Simulation summary

At the mBEEF level, ZrPdNiGa in F-43m (on the lattice of ZrPdNiSn) shows a magnetic moment of 0.0 Bohr magnetons per atom.
According to DFT-PBEsol, tetragonal BaNi2Si2O7 in I4/mmm (remark: not the ground state) has a magnetic moment of 0.3 Bohr magnetons per atom.
According to DFT-r2SCAN, trigonal Ru2W3CN4 in P3m1 has a magnetic moment of 0.1 Bohr magnetons per atom.
According to DFT-HSE06, FeCo2Pb in Fm-3m (on the lattice of FeCo2Ge) has a magnetic moment of 1.5 Bohr magnetons per atom.
According to DFT-HSE06, rhombohedral V-Mo-Ni compound V3Mo3Ni2 in R32 has a magnetic moment of 0.4 Bohr magnetons per atom.
At the DFT (LDA) level, Ni3AgN in Pm-3m (-1.5% biaxial strain in the (001) plane) shows a magnetic moment of 0.0 Bohr magnetons per atom.
At the DFT-r2SCAN level, tetragonal Tl2NiBr5 (thallium nickel bromide) in I4mm shows a magnetic moment of 0.1 Bohr magnetons per atom.
At the DFT-PBEsol level, LiGdPtGe2 in I-4m2 shows a magnetic moment of 1.4 Bohr magnetons per atom.